First-principles data

Q: What does r2SCAN molecular dynamics give for the recoil ejection of F from the surface of α-cristobalite SiO2(101) with 4.9 single silanols per nm², then modified (added HF: 4.9 per nm²) (kick along the outward normal to the F atom, which has no covalent bonds to the surface and lies 1.97 Å below the highest atom, 1.63 nm² cell at 0 K, one trajectory after a recoil of 3.608 eV) (remark: may be off, as the trajectory didn't conserve energy well)?
A: The ejection angle from the surface normal as the HF clears the surface is 13 °, the in-plane translational energy of HF on leaving the surface is 0.03 eV, the kinetic part of the HF rovibrational energy at escape is 0.22 eV, the instantaneous kinetic energy of the substrate atoms as the HF breaks clear is 0.75 eV and the maximum atomic displacement in the slab as the HF clears the surface is 2.54 Å.

Task: estimate the r2SCAN molecular dynamics result for the recoil ejection of HfF from the surface of hydroxylated monoclinic HfO2(001), with 7.6 bridging OH per nm², then modified (OH replaced by F: 0.9 per nm²) (kick along the outward normal to the group HfF as a whole with ligands that it shared with its neighbours, which has 5 Hf-O and 1 F-Hf bonds to the surface and whose Hf lies 1.75 Å below the highest atom, 1.06 nm² cell at 0 K, one trajectory after a recoil of 17.99 eV) (remark: may be off, as the trajectory didn't conserve energy well).
Answer: ejection angle from the surface normal as the HfFO(OH) clears the surface 12 °, in-plane translational energy of HfFO(OH) on leaving the surface 0.05 eV, kinetic part of the HfFO(OH) rovibrational energy at escape 0.87 eV, instantaneous kinetic energy of the substrate atoms as the HfFO(OH) breaks clear 2.82 eV and maximum atomic displacement in the slab as the HfFO(OH) clears the surface 2.81 Å